Relaxed structures from a DFT study of interstitial H near the interface of Al2O3 on cation-terminated In0.5Ga0.5As(001)

They can include metastable forms and reference structures, such as a clean host or a free molecule. Learned potentials proposed many of the starting structures, and made any amorphous part.

A periodic cell (Al116As96Ga56H5In56O196, charge -1), relaxed in HSE06:
525
Lattice="11.849 11.7451 0 -11.849 11.7451 0 0.4268 0.5867 31.418" pbc="T T T"
In -5.333 5.636 0.024
In -5.335 17.383 0.027
Ga -2.763 3.129 0.079
O -3.988 10.575 0.124
O 7.86 10.573 0.127
In -11.348 11.847 0.078
In 0.503 11.845 0.082
Ga -2.766 14.872 0.075
Ga 2.674 3.311 0.239
Ga 2.676 15.052 0.236
In -0.429 6.608 0.272
In -0.43 18.353 0.271
In -5.71 11.794 0.458
In 6.14 11.794 0.461
Ga -8.92 9.163 0.843
Ga 2.93 9.162 0.85
Ga -2.885 9.263 0.837
Ga 8.964 9.262 0.838
As 4.399 4.743 1.522
As 4.401 16.484 1.515
As -1.587 16.451 1.649
As -1.585 4.707 1.653
As -4.196 13.543 1.654
As 7.655 13.542 1.655
As -4.31 7.451 1.756
As 1.554 7.464 1.822
As -10.15 13.41 1.83
As 1.703 13.41 1.83
As -4.31 19.197 1.759
As 1.553 19.21 1.815
As -1.296 10.764 1.871
As 10.553 10.765 1.87
As -7.411 10.622 2.013
As 4.439 10.622 2.017
In 0.058 3.216 3.114
In -5.909 15.008 3.075
In 0.057 14.96 3.108
In 5.941 15.007 3.073
Ga 3.114 6.081 3.198
Ga -2.816 12.101 3.223
Ga 9.034 12.101 3.225
Ga 3.112 17.824 3.184
Ga -2.945 6.067 3.255
In -5.835 8.958 3.283
In 6.015 8.957 3.288
In 0.093 9.111 3.308
Ga -2.943 17.812 3.253
In 0.093 20.855 3.304
Ga -8.828 12.088 3.405
Ga 3.023 12.089 3.407
As 1.698 4.625 4.632
As -4.2 10.53 4.623
As 7.65 10.53 4.627
As 1.698 16.371 4.622
As -1.524 1.836 4.707
As -4.314 4.616 4.692
As -7.5 7.586 4.721
As -1.531 7.574 4.678
As 4.353 7.593 4.735
As -7.369 13.546 4.717
As 4.482 13.547 4.718
As -1.522 13.581 4.705
As -4.312 16.363 4.691
As -1.531 19.32 4.676
As -10.156 10.534 4.788
As 1.695 10.537 4.791
In 0.113 6.122 6.118
Ga -2.875 9.072 6.142
Ga 8.975 9.072 6.146
In -5.796 11.988 6.126
In 6.055 11.989 6.13
In 0.114 17.865 6.109
In 0.053 0.306 6.154
Ga -2.909 3.22 6.194
Ga 3.053 3.214 6.17
In -5.862 6.128 6.158
In 5.997 6.13 6.164
Ga -8.809 9.066 6.228
Ga 3.042 9.079 6.24
In 0.053 12.053 6.155
Ga -2.908 14.964 6.191
Ga 3.051 14.965 6.162
As 1.679 1.741 7.623
As -1.507 4.686 7.615
As 4.409 4.676 7.639
As -4.265 7.618 7.604
As 1.662 7.593 7.645
As 7.595 7.619 7.617
As -7.406 10.543 7.62
As -1.521 10.55 7.611
As 4.443 10.563 7.636
As 10.327 10.551 7.615
As -4.244 13.462 7.641
As 1.679 13.499 7.619
As 7.605 13.461 7.648
As -1.501 16.432 7.611
As 4.402 16.42 7.641
As 1.66 19.331 7.644
In 0.082 3.211 9.1
Ga 3.041 6.13 9.102
Ga -2.879 6.161 9.069
In -5.84 9.075 9.111
In 0.051 9.071 9.095
In 6.006 9.076 9.116
Ga -8.797 11.999 9.071
Ga -2.873 11.999 9.109
Ga 3.048 12.031 9.085
Ga 8.98 12.003 9.12
In -5.843 14.944 9.1
In 6.004 14.946 9.101
In 0.074 14.953 9.1
Ga -2.867 17.897 9.077
Ga 3.041 17.878 9.107
In 0.054 20.817 9.091
As -4.236 4.69 10.542
As -10.194 10.546 10.536
As 1.655 10.566 10.524
As -7.442 13.457 10.532
As -4.233 16.44 10.543
As 1.666 4.695 10.554
As -1.524 7.585 10.561
As 4.417 7.587 10.57
As -4.238 10.532 10.577
As 7.612 10.531 10.58
As -1.504 13.471 10.576
As 4.411 13.486 10.569
As 10.352 13.475 10.582
As 1.656 16.441 10.568
As -1.516 19.34 10.578
As 4.423 19.325 10.57
Ga -2.863 3.24 12.024
Ga 3.053 3.207 11.983
Ga -2.883 9.037 12.032
Ga 3.019 9.088 11.963
In 6.044 12.041 12.035
In -5.807 12.053 12.017
Ga -2.867 14.98 12.016
Ga 3.029 14.971 12.006
Ga 3.005 20.792 11.972
In -5.799 6.145 12.067
In 0.102 6.158 12.085
In 6.062 6.171 12.065
Ga 8.95 9.036 12.054
In 0.087 12.002 12.065
In 11.944 12.002 12.073
In 0.082 17.894 12.084
As 4.494 4.596 13.421
As -7.449 10.512 13.358
As 4.415 10.512 13.38
As 1.659 1.806 13.487
As -1.497 4.654 13.541
H 1.512 4.737 13.532
As 1.633 7.741 13.499
As -1.532 10.498 13.497
As 10.316 10.495 13.495
As -4.23 13.555 13.49
As 1.652 13.556 13.488
As 7.624 13.55 13.488
As -1.498 16.401 13.547
As 4.42 16.407 13.484
As 1.664 19.391 13.547
As -4.2 7.584 13.577
As -4.214 19.347 13.604
Ga 2.532 5.636 14.434
Ga -8.778 12.012 14.759
Ga 3.066 12.007 14.771
In -5.859 9.144 14.884
Ga -2.86 12.045 14.887
Ga 8.969 12.021 14.904
Ga 3.055 17.868 14.938
In 5.91 9.076 14.973
In 5.975 14.943 14.998
In -5.849 14.959 15.031
In 0.085 3.227 15.105
Ga -2.828 6.063 15.069
In -0.032 9.033 15.074
In 0.08 14.972 15.085
Ga -2.854 17.805 15.084
In -0.038 20.752 15.053
As -10.254 10.708 16.227
As 4.383 7.438 16.286
As 1.626 10.692 16.255
As 7.428 10.745 16.301
As -4.394 10.767 16.307
As -7.331 13.226 16.331
As 4.517 13.226 16.333
As 4.505 19.32 16.376
As 1.747 4.674 16.55
As 10.352 13.331 16.48
As -1.484 13.357 16.485
As 7.639 16.288 16.531
As 1.762 16.452 16.487
As -4.238 16.333 16.577
As -1.447 7.447 16.669
As -1.457 19.197 16.667
Ga 2.974 9.013 17.421
Ga 2.899 20.801 17.413
Ga -3.083 9.108 17.489
Ga 8.76 9.118 17.501
Ga -8.77 14.643 17.648
Ga 3.084 14.661 17.633
In -5.431 6.451 17.793
In 6.311 6.548 17.772
In 0.402 0.518 18.009
In 0.423 12.261 17.995
Ga -2.988 14.595 17.997
Ga 8.872 14.559 18.004
O 1.544 8.016 18.171
O 1.54 19.744 18.169
In 0.516 6.212 18.315
In 6.105 12.131 18.274
In -5.752 12.151 18.274
In 0.478 17.947 18.287
O -4.461 8.162 18.387
O 7.422 8.159 18.425
O 1.638 2.105 18.616
O 1.632 13.881 18.586
O 7.85 13.243 18.939
O -3.994 13.251 18.926
H -2.21 3.705 19.024
O -7.501 15.076 18.96
O 4.349 15.086 18.953
H -2.192 15.45 19.028
O -9.002 10.015 19.096
O 2.867 10.021 19.099
O -3.07 10.154 19.116
O 8.78 10.178 19.12
O 3.376 6.012 19.531
O 3.403 17.774 19.52
Al 1.402 9.015 19.587
O -7.477 12.45 19.607
O 4.376 12.454 19.606
Al 1.384 20.731 19.598
O -6.091 10.257 19.677
O 5.772 10.269 19.691
O 0.746 4.627 19.776
Al 4.601 4.845 19.789
Al -4.602 9.299 19.751
Al 7.26 9.307 19.77
O 0.744 16.383 19.756
Al 4.604 16.589 19.796
O -5.776 17.602 19.778
O 6.093 17.581 19.789
O -0.294 9.355 19.862
O -0.18 11.781 19.921
O 11.664 11.778 19.936
O -0.305 21.099 19.859
Al 1.183 2.964 20.084
Al -1.625 10.639 20.12
Al 10.219 10.644 20.128
Al -7.775 10.792 20.144
Al 4.084 10.796 20.15
Al 1.182 14.719 20.069
O -0.045 6.957 20.474
O -0.035 18.715 20.469
Al -7.439 14.001 20.578
Al 4.409 14.001 20.576
Al -3.8 13.231 20.744
O -0.348 2.505 20.836
Al 8.043 13.228 20.754
O -0.342 14.254 20.83
O -5.539 13.958 20.904
O 6.308 13.963 20.913
Al 3.122 6.818 21.004
O 2.295 8.328 20.955
Al 3.132 18.563 21
O 2.301 20.07 20.958
O 2.634 2.939 21.102
O -2.239 12.24 21.108
O 9.604 12.241 21.122
O 2.63 14.689 21.089
O -4.618 8.213 21.191
O 7.223 8.218 21.208
Al 0.49 17.27 21.239
Al 0.486 5.518 21.252
Al 6.226 6.719 21.346
Al -0.798 8.347 21.34
Al -0.806 20.094 21.341
Al -5.615 6.717 21.354
O -2.22 9.54 21.404
O -7.056 15.777 21.379
O 4.786 15.778 21.382
O -2.228 21.283 21.407
O -3.241 14.847 21.498
O 8.604 14.848 21.507
Al -0.384 12.585 21.603
Al 11.458 12.586 21.618
O -8.624 10.632 21.8
O 3.23 10.632 21.804
O -4.459 11.944 21.924
O 7.382 11.945 21.934
Al -1.515 15.034 21.945
Al -5.107 15.442 21.905
Al 6.749 15.441 21.915
Al -1.518 3.287 21.951
O 2.149 5.672 22.006
O 4.582 6.936 21.986
O 2.153 17.413 21.99
O 4.588 18.68 21.985
O -0.858 4.912 22.243
O -7.502 12.951 22.175
O 4.341 12.957 22.176
O -0.852 16.661 22.229
O -4.881 17.193 22.347
Al 3.103 4.092 22.437
O -10.57 12.674 22.387
O 1.282 12.678 22.383
Al 3.103 15.836 22.433
O 6.967 17.192 22.357
O -1.916 7.399 22.474
Al -3.315 8.557 22.487
O 0.377 9.046 22.535
Al 2.193 9.26 22.469
O -1.917 19.142 22.475
Al -3.321 20.299 22.494
O 0.376 20.793 22.53
Al 2.192 21.004 22.47
Al -5.82 12.849 22.603
Al 6.021 12.852 22.611
Al -2.823 11.498 22.794
Al 9.02 11.498 22.804
Al -8.939 12.125 22.81
Al 2.908 12.122 22.814
O -0.938 11.443 23.004
O 10.905 11.439 23.014
O -0.808 2.334 23.269
O -0.805 14.09 23.268
O -5.279 14.449 23.354
O 6.565 14.45 23.364
Al -1.536 6.038 23.492
Al -1.529 17.778 23.486
O 1.641 3.75 23.612
O 2.919 8.109 23.631
O 1.645 15.497 23.61
O 2.921 19.851 23.629
O 4.19 4.766 23.695
O -3.259 9.968 23.655
O 8.587 9.965 23.662
O 4.19 16.51 23.695
Al 1.065 2.067 23.785
Al 3.839 6.57 23.791
O -4.211 7.697 23.831
Al -0.006 10.229 23.809
Al 1.062 13.815 23.781
Al 3.846 18.314 23.795
O -4.211 19.436 23.839
Al -0.006 21.97 23.811
Al -4.537 5.997 24.042
O -2.958 12.903 23.953
O 8.885 12.903 23.961
Al -4.524 17.732 24.03
O 1.824 10.335 24.066
O 1.823 22.074 24.067
O -2.857 16.926 24.242
O -2.865 5.189 24.25
O -0.065 6.365 24.444
O -5.631 12.215 24.376
O 6.209 12.216 24.383
O -9.019 13.035 24.357
O 2.829 13.032 24.359
O -0.062 18.107 24.443
Al -4.463 13.523 24.583
Al 7.379 13.521 24.593
Al 1.216 5.113 24.723
O 5.298 6.816 24.742
Al 1.22 16.857 24.724
O 5.31 18.567 24.736
Al -1.505 13.444 24.914
Al 10.343 13.439 24.916
Al 8.209 8.947 25.091
Al -3.639 8.952 25.086
Al 2.431 8.982 25.09
Al 2.432 20.722 25.089
O 0.273 1.465 25.238
O 2.659 5.945 25.248
O -0.791 9.569 25.235
O 0.273 13.211 25.235
Al -6.782 16.436 25.242
Al 5.066 16.417 25.241
O -5.019 16.548 25.241
O 6.826 16.544 25.246
O 2.663 17.692 25.249
O -0.79 21.309 25.237
O -5.462 9.561 25.397
O 6.386 9.558 25.399
O -2.342 7.579 25.551
O -2.34 19.321 25.554
Al -3.288 4.153 25.72
Al -0.417 7.778 25.701
Al -3.286 15.898 25.719
Al -0.416 19.519 25.702
O -1.585 3.37 25.802
O -1.582 15.118 25.805
Al -6.421 8.173 25.89
Al 5.425 8.17 25.89
Al -5.728 11.246 25.859
Al 6.118 11.241 25.863
Al -8.122 13.232 25.877
Al 3.726 13.223 25.88
O -3.977 14.272 26.042
O -7.204 14.804 25.965
O 4.646 14.793 25.966
O 7.868 14.272 26.051
O 1.275 8.321 26.21
O 3.756 8.768 26.211
O 1.277 20.062 26.209
O 3.757 20.512 26.209
O 1.059 4.319 26.309
O -2.065 12.262 26.294
O 9.784 12.258 26.296
O 1.064 16.062 26.31
O -7.229 11.84 26.541
O 4.617 11.832 26.547
O -3.222 9.714 26.679
O 8.626 9.711 26.683
Al -1.53 10.519 26.689
Al 10.319 10.516 26.691
Al 0.775 1.06 26.838
Al 0.775 12.805 26.835
O 4.55 5.383 26.907
O 4.554 17.12 26.903
Al 2.643 5.12 27.01
Al 2.646 16.863 27.013
Al -0.397 3.673 27.097
O -0.686 6.58 27.054
Al -2.448 6.667 27.052
O -5.254 7.486 27.082
O 6.591 7.489 27.087
O 0.281 11.189 27.06
O -9.422 13.246 27.119
O 2.427 13.243 27.121
Al -0.393 15.418 27.098
O -0.684 18.321 27.054
Al -2.447 18.411 27.054
O 0.282 22.933 27.06
O -4.863 12.066 27.218
O 6.985 12.065 27.219
O -3.117 5.067 27.256
O -3.12 16.813 27.255
Al -3.359 13.057 27.38
Al 8.49 13.052 27.382
Al 2.632 8.105 27.589
Al 2.632 19.849 27.588
Al -6.98 15.434 27.73
Al 4.872 15.428 27.732
O -0.263 2.075 27.878
O -0.262 13.82 27.877
O 1.947 6.466 27.978
Al -4.188 8.857 28.02
Al 7.658 8.855 28.023
O 1.949 18.209 27.98
Al 5.613 6.354 28.129
Al 5.618 18.094 28.124
O 3.12 3.827 28.203
O -0.994 9.466 28.202
O 3.124 15.569 28.205
O -0.994 21.21 28.205
Al 0.288 6.216 28.444
O 4.19 7.58 28.407
O -5.756 9.714 28.442
O 6.092 9.719 28.447
Al -6.404 12.144 28.35
Al 5.444 12.137 28.354
Al 0.29 17.96 28.445
O 4.192 19.32 28.401
O -2.962 7.483 28.46
O -6.915 13.867 28.47
O 4.934 13.861 28.472
O -3.11 14.446 28.524
O 8.757 14.443 28.526
O -5.584 16.39 28.48
O 6.27 16.384 28.478
O -2.962 19.227 28.462
Al 0.405 10.412 28.603
Al 0.404 22.16 28.605
O -0.072 4.505 28.688
O 1.998 9.538 28.678
Al -3.848 15.996 28.72
Al 8.008 15.992 28.721
O -0.069 16.249 28.689
O 1.999 21.283 28.675
Al -8.744 13.717 28.752
Al 3.105 13.714 28.755
O -2.58 12.097 28.852
O 9.265 12.093 28.853
O -8.105 11.919 29.136
O 3.742 11.917 29.141
Al -1.2 13.115 29.245
Al 10.639 13.123 29.243
Al -1.832 8.49 29.446
Al -6.627 8.574 29.421
Al 5.221 8.578 29.425
Al -1.833 20.234 29.448
O -3.372 9.534 29.49
O 8.475 9.531 29.493
O -0.377 7.202 29.675
Al -8.788 10.488 29.749
O -0.041 11.753 29.726
O -0.378 18.946 29.675
O -0.046 23.503 29.724
O -5.654 7.118 29.753
O 6.195 7.123 29.756
Al 3.058 10.487 29.755
Al -3.761 11.181 29.777
Al 8.086 11.178 29.78
O -5.316 12.047 29.833
O 6.533 12.047 29.836
O 1.74 2.133 29.912
O 1.738 13.876 29.913
Al 0.656 3.536 30.019
Al 0.656 15.279 30.021
O -3.533 4.762 30.443
O -3.536 16.51 30.443
O -0.946 2.677 30.556
O -7.643 9.389 30.573
O 4.205 9.391 30.579
O -0.946 14.42 30.554
H -7.704 14.994 30.687
H 4.144 14.985 30.685
O 1.502 4.641 31.073
O 1.504 16.384 31.073
O -1.402 8.792 31.177
O -9.677 10.784 31.234
O 2.171 10.78 31.24
O -1.403 20.536 31.178
